Relaxed structures from a DFT study of the aqueous oxidation of the Ge-H bond of GeH(GeH3)F-H (a cluster model of germanium) by peracetic acid; 3 further explicit waters

They can include metastable forms and fragments. Learned potentials proposed many of the starting structures.

An intermediate (2 C, 1 F, 2 Ge, 15 H and 6 O atoms, singlet), relaxed in B3LYP-D4 in a continuum of water:
26
pbc="F F F"
F -2.966 3.133 -0.772
Ge -1.699 1.751 -0.371
Ge -1.219 1.244 -2.703
H -0.778 2.689 0.427
O -0.161 0.3 0.298
O -0.546 -1.049 0.004
C -1.131 -1.69 1.031
C -1.532 -3.082 0.632
O -1.306 -1.194 2.127
O 3.503 0.385 0.883
O 2.056 0.594 -1.124
O 1.508 0.443 2.386
H -2.713 0.896 0.403
H -0.21 2.268 -3.264
H -2.513 1.348 -3.539
H -0.629 -0.167 -2.887
H 0.797 0.355 1.686
H -1.086 -3.792 1.344
H -2.627 -3.161 0.714
H -1.219 -3.327 -0.39
H 2.975 0.473 -0.041
H 4.053 1.18 1.001
H 1.172 0.471 -0.659
H 2.132 -0.141 -1.753
H 1.409 -0.333 2.96
H 2.729 0.405 1.605

An intermediate (2 C, 1 F, 2 Ge, 15 H and 6 O atoms, singlet), relaxed in B3LYP-D4 in a continuum of water:
26
pbc="F F F"
F -1.686 3.508 -0.083
Ge -0.569 1.972 -0.314
Ge -1.552 0.784 1.573
H 0.741 2.766 -0.194
O 0.912 0.348 -0.674
O 0.195 -0.891 -0.733
C 0.08 -1.417 -1.908
C 0.694 -0.825 -3.112
O -0.598 -2.49 -1.971
O 1.586 2.466 3.121
O -1.688 -3.16 0.173
O 2.269 0.208 1.666
H -1.092 1.665 -1.728
H -1.545 1.707 2.811
H -3.022 0.443 1.247
H -0.819 -0.521 1.935
H -1.033 -2.787 -1.041
H 0.277 0.183 -3.261
H 0.496 -1.462 -3.98
H 1.774 -0.705 -2.943
H 1.809 1.663 2.592
H 0.62 2.451 3.189
H -1.26 -3.928 0.586
H -1.591 -2.435 0.816
H 3.211 0.223 1.44
H 1.795 0.234 0.793
